DFT results

SrScPt2Zn (No. 119), (100) surface plane, 10.4 Å thick film; HSE06 (remark: doubtful: it includes the strain energy of another functional's geometry); surface formation energy 1.03 J m⁻²
NiAl5 (P-3m1), (10-10) surface, 9.8 Å film; HSE06; calculated bandgap energy 0.00 eV